DFT results

| crystal | case | method | remark | (+1/0) charge transition level above the VBM of 4H-SiC [eV] |
|---|---|---|---|---|
| a Si vacancy with added 4 H near the interface of SiO2 on the polar faces of 4H-SiC | 0.7 Å into the 4H-SiC from interface 1, the Si face, (0001), of 4H-SiC against SiO2 | HSE06 | one site in one model; one charge is only metastable; its depth differs with its charge; this method missed its lab check | -3.34 |